Calculated properties

crystal, symmetry, lab value, functional, energy of formation [eV per atom]
alpha-copper indium selenide, -, formation enthalpy -200 kJ/mol, PBEsol+D3, -0.36
monoclinic MgAl2SeS3, Cm, -, PBEsol, -1.12
CuHg2AlTe4, I-42m, -, HSE06, -0.39
orthorhombic lanthanum orthoniobate (LaNbO4), Cmc21, -, r2SCAN, -3.39